DFT results

When the reaction HMe-amd* → Me-amd* + H* on Ni/Si-terminated NiSi(111) (HMe-amd: N,N'-dimethylacetamidine, Me-amd: N,N'-dimethylacetamidinate) is calculated with optB88-vdW//rev-vdW-DF2 (remark: the same calculation in rev-vdW-DF2 missed its lab check), the barrier height from the adsorbed reactant to the transition state is 0.79 eV and the E_TS − E(gas-phase reactant) is -1.69 eV.
We ran optB88-vdW//rev-vdW-DF2 on SiH2Cl2_ad → SiHCl2_ad + H_ad on IrSi (011) (Si-terminated, axes b < a < c) (remark: the same calculation in rev-vdW-DF2 missed its lab check) and found that its barrier height from the adsorbed reactant to the transition state is 0.09 eV and its E_TS − E(gas-phase reactant) is -0.39 eV.
When the reaction CH2NH2* → CHNH2* + H* on Mo(110) is calculated with optB88-vdW//rev-vdW-DF2 (remark: the same calculation in rev-vdW-DF2 missed its lab check), the barrier height from the adsorbed reactant to the transition state is 0.65 eV.
We ran r²SCAN+rVV10//rev-vdW-DF2 on the reaction CH3C(C)C(CC)CHCHCC* → CCCHCHCCC* + CH3CC* on Ru(0001) (remark: the same calculation in rev-vdW-DF2 missed its lab check) and found that its barrier height from the adsorbed reactant to the transition state is 1.16 eV.
We ran RPBE//rev-vdW-DF2 on HCN* → CH* + N* on Ir(111) precovered with 3.9 C/nm² (1.03 nm² cell) (remark: the barrier may be too high, as the path starts above the reactants' lowest state; the layer rearranges into a higher form than its reference, and a lower one may exist; the search may have missed a lower arrangement of the layer) and found that its barrier height from the adsorbed reactant to the transition state is 1.68 eV, its reverse reaction barrier with respect to separately adsorbed products is 1.73 eV, its E_TS − E(gas-phase reactant) is 1.24 eV and its change in transition-state energy from the clean surface, with both energies relative to the gas is 1.00 eV.
We ran rev-vdW-DF2 on the bond scission of adsorbed CH3C that gives CH2C* and H* on cobalt (0001) (remark: this method missed its lab check) and found that its barrier height from the adsorbed reactant to the transition state is 0.68 eV.
When the reaction Ti(CH2)* → Ti* + CH2* on Al-terminated γ-TiAl(110) is calculated with RPBE//rev-vdW-DF2 (remark: the saddle has no imaginary mode on a rigid slab; the barrier may be too low, as DFT didn't follow the whole path), the barrier height from the adsorbed reactant to the transition state is 0.92 eV.
When the reaction AlHF* → AlF* + H* on Al-terminated Al3Ti(110) is calculated with RPBE//rev-vdW-DF2, the barrier height from the adsorbed reactant to the transition state is 0.35 eV.
When the reaction Hf(N(CH3)2)(NH)* → Hf(NH)* + N(CH3)2* on Hf/N-terminated HfN(100) is calculated with RPBE//rev-vdW-DF2 (remark: the program warned about an electronic state), the barrier height from the adsorbed reactant to the transition state is 1.31 eV.
When the reaction CH3NCH2O* → CH3NCHO* + H* on Cu(111) is calculated with rev-vdW-DF2 (remark: this method missed its lab check), the barrier height from the adsorbed reactant to the transition state is 0.71 eV.
We ran optB88-vdW//rev-vdW-DF2 on the bond scission of adsorbed CCHCHCHC that gives CCHCHCC* and H* on rhodium (211) (remark: the same calculation in rev-vdW-DF2 missed its lab check) and found that its barrier height from the adsorbed reactant to the transition state is 1.15 eV.
We ran optB88-vdW//rev-vdW-DF2 on the reaction C2* → 2 C* on Si-terminated tetragonal WSi2(112) (remark: the same calculation in rev-vdW-DF2 missed its lab check; the surface itself rearranges) and found that its barrier height from the adsorbed reactant to the transition state is 1.62 eV.